Task: estimate the rev-vdW-DF2 with HSE06 band edges result for a tungsten substitutional on gallium (W(Ga)) in gallium aluminum antimonide (GaAlSb2) (P-4m2) (chemically ordered alloy, elemental reservoirs (Δμ_i = 0 for all species)) (remark: not checked against measurements).
Answer: formation energy with Fermi level in mid gap 4.10 eV and most stable charge with Fermi level in mid gap 1 e